Task: estimate the HSE06 result for the V_O + 2H defect close to the orthorhombic Hf0.5Zr0.5O2(100)/amorphous Al2O3 interface (depth in a-Al2O3 = 0.7 Å, relative to interface 1) (remark: one site in one model).
Answer: net spin polarization N↑ − N↓ in charge state 0 0.00 μB

Q: What does LAK with a full core hole on r2SCAN geometries give for an O atom (neighbours Ga at 1.83 Å (which has 4 O), Zn at 1.89 Å (4 O), Ga at 1.92 Å (5 O)) in amorphous InGaZnO4 generated with a cooling rate of 270 K/ps (defect-free, melt-quenched sample 8, broadened by 1 eV, energy scale aligned to the experimental peak of ZnO) (remark: such values missed their lab check; a learned potential made the glass)?
A: The oxygen K-edge photoabsorption onset (defined by σ reaching 0.25 Mb) is 532.43 eV, the intensity-weighted mean energy of the O K-edge absorption (528–548 eV) is 538.86 eV, the X-ray absorption peak energy Ep (O K edge, 1st of 3 peaks) is 534.9 eV, the position of the 2nd of 3 oxygen K-edge absorption peaks is 540.2 eV and the energy of the 3rd of 3 absorption maxima at the oxygen K edge is 544.5 eV.

Q: What does r2SCAN with HSE06 band edges give for Pt on Pb's site in tetragonal PbTiO3 in P4mm (remark: a charge may not be stable; such peaks were too low in GaN)?
A: The luminescence band maximum for radiative capture of an electron by the defect with charge +1 is 1.91 eV.

Q: What does HSE06 give for P21/c HfO2 co-doped with 3.12% La and 3.12% Y on the cation sublattice, charge-compensated by vacancies on 1.56% of O sites (0 GPa, Hf30LaYO63 quasirandom supercell, single configuration) (remark: not checked against measurements)?
A: The average ion-clamped dielectric constant ε∞ is 4.23.

Task: estimate the HSE06 result for Ca on Ga's site in beta-Ga2O3 in C2/m (charge 0, spin 1/2, on the Ga site with 6 O at a mean 2.00 Å, about C1 symmetry, nucleus: Ca with 6 O at 2.14 to 2.32 Å, part of the defect, 2.32 Å from the atom with the most spin) (remark: the isotropic part lacks core polarization).
Answer: smallest-magnitude principal value of the ⁴³Ca hyperfine tensor 1.34 MHz, middle principal ⁴³Ca hyperfine interaction constant by absolute value 2.64 MHz and principal ⁴³Ca hyperfine coupling largest in magnitude 2.73 MHz

Task: estimate the r2SCAN+rVV10 result for a single O adatom on bare GaAs(110) (remark: not checked against measurements).
Answer: adatom adsorption energy, E_ads = E(slab+atom) − E(slab) − E(atom) -4.381 eV

Q: What does BEEF-vdW on rev-vdW-DF2 geometries give for an ordered monolayer of the carboxylic acid C12H24O3 (R-COOH → RCOO* + ½ H2, R = 11-hydroxyundecyl) on clean platinum (111) surface (grafting density 5 molecules/nm², 1 per simulation cell) (remark: this kind of calculation missed its lab check; such changes were mostly too negative)?
A: The coating-induced work function change is -2.69 eV.

Task: estimate the LAK on r2SCAN geometries result for an O atom (bonded to 3 Ga; 2.80 Å from the defect) at an O vacancy (charge 0; the missing O was bonded to 3 Ga; nearest metals Ga at 1.5 Å, Ga at 1.7 Å, Ga at 1.9 Å, Ga at 3.6 Å and Ga at 3.6 Å) in amorphous In-Ga oxide (In:Ga = 1:5) (remark: such values missed their lab check; a learned potential made the glass).
Answer: ¹⁷O QCC (C_Q) 5.28 MHz

Q: What does r2SCAN give for Ge(Al)-Ca(Al) in alpha-aluminum oxide in R-3c, No. 167 (most stable configuration of each charge state) (remark: the supercell may bias an open shell's anisotropy; not checked against measurements)?
A: The minimum principal component of the elastic dipole tensor, charge state +1, Fermi level at the valence band maximum (positive for expansion) is 19.1 eV, the second-largest principal value of the elastic dipole tensor Pij at q = +1 with the Fermi level at the valence band edge (positive sign for expansion) is 22.0 eV and the most positive principal value of the elastic dipole tensor for charge state +1, Fermi level pinned at the VBM (positive for an expansive defect) is 24.2 eV.

Q: What does HSE06 on r2SCAN geometries give for interstitially incorporated La in amorphous Zr2Al2O7 (+3 charge state, Fermi level at the middle of the gap, averaged over supercells using the most stable site in each) (remark: not checked against measurements; a learned potential made the glass)?
A: The insertion energy relative to an isolated La atom is -8.92 eV.

Task: estimate the optB88-vdW//rev-vdW-DF2 result for HCHO adsorbed on the (0001) surface of ruthenium precovered with 1.3 hfac per nm² (1.59 nm² cell, hfac: hexafluoroacetylacetonate) (remark: the same calculation in rev-vdW-DF2 missed its lab check on clean surfaces).
Answer: adsorption energy E_ads (negative = bound) -1.43 eV

Task: estimate the r2SCAN result for an O atom (bonded to 2 In and 1 Ga; 3.46 Å from the defect) at interstitial H (charge -1; as a hydroxyl; nearest metals Ga at 2.4 Å, Ga at 2.5 Å, Zn at 2.5 Å, In at 2.7 Å and In at 2.7 Å) in amorphous InGaZnO_x (In/Ga/Zn molar ratio 3/2/1) (remark: such values missed their lab check; a learned potential made the glass; it may ionize in a larger cell; metals trap two of the electrons, and in HSE06 such forms are almost never as stable as charge +1).
Answer: ¹⁷O QCC (C_Q) 4.39 MHz and electric field gradient asymmetry parameter 0.43